Simulation summary

[HISS] 4H-SiC (P63mc), Ge on Si's site next to Mg on Si's site, on the hexagonal site of Si and the quasi-cubic site of Si, net spin 2 μB at charge 0 and 1 μB at charge -1 (remark: the pair isn't bound at some charges; such barriers missed their lab check, and real ones can be far lower): Marcus barrier height for hole trapping at the defect with charge -1 = 0.13 eV
[HISS] beta-Ga2O3 (C2/m), N on O's site next to a vacancy of O, on the O site with 3 Ga neighbours at a mean 1.91 Å and the O site with 4 Ga neighbours at a mean 2.01 Å, net spin 0 μB at charge +1 and 1 μB at charge 0, in a metastable form at charge +1 (remark: one charge is never the lowest (negative U); one vibration describes it poorly; the host also self-traps holes; from an extrapolated curve; such barriers missed their lab check, and real ones can be far lower): Marcus barrier height for hole trapping at the defect with charge 0 = 0.42 eV
[DD-r2SCAN] alpha-Al2O3 (R-3c), interstitial Fe, net spin 0 μB at charge +2 and 1 μB at charge +1, in a metastable form at charge +1 (remark: the spin is unsure; a lower electronic state was found; a real capture probably passes through an excited state; such barriers missed their lab check, and real ones can be far lower): Marcus-theory energy barrier to electron capture, initial charge +2 = 0.83 eV
[DD-r2SCAN] β-Si3N4 (P63/m), P on Si's site next to a vacancy of N, on the N site with 3 Si neighbours at a mean 1.74 Å, net spin 0 μB at charge -2 and 1 μB at charge -3 (remark: a lower electronic state was found; it has rearranged away from the named sites; other motions may carry the capture; such barriers missed their lab check, and real ones can be far lower): Marcus barrier height for hole trapping at the defect with charge -3 = 1.37 eV